Calculations on Tl2MgPdF6 (space group I4/m) with r2SCAN+rVV10 yield a density of 7.17 g/cm3 and a cohesive energy per atom of 3.98 eV/atom.
With TASK, we obtain for high-temperature hexagonal barium monoaluminate a theoretical direct–fundamental bandgap difference (TASK) of 0.14 eV.
With r2SCAN+rVV10, we obtain for tetragonal gadolinium cuprate (Gd2CuO4) (space group I4/mmm, no. 139) a theoretical direct gap E_g^dir of 0.96 eV.
Calculations on monoclinic TaAsF8 (space group P2_1/m, no. 11) with r2SCAN+D4 yield a density of 4.54 g/cm3 and an energy relative to competing phases of 33 meV per atom.